Simulation summary

We ran HSE06 on Gd2Ni2Cl (space group P-6m2) and found that its calculated bandgap is 0.00 eV.
We ran HSE06 on calcium metaborate-I (without spin polarization) and found that its calculated bandgap is 7.02 eV.
We ran HSE06 on LaSbS3 (space group Pnma, No. 62) and found that its calculated bandgap is 1.82 eV.
We ran HSE06 on Cu2CdIn2Se5 (space group C2221, No. 20) and found that its calculated bandgap is 0.90 eV.